crystal  system  functional  remark  solution energy relative to bulk Sb [eV]  E_sol vs. isolated Sb atom [eV]
an extra Sb atom in amorphous Si2N2O  charge +3, Fermi level at mid-gap, mean over cells' lowest sites  r2SCAN+rVV10 on r2SCAN geometries  not checked against measurements; a learned potential made the glass; the guest binds to a flaw of the glass in some cells  5.75  2.96